* cubic diamond (C), S–H complex (S$_{C}$–H$_{i}$), charge +1, C3v symmetry: DFT (r2SCAN) bond length H-S (at the defect) 1.275 Å, net spin moment 0 μB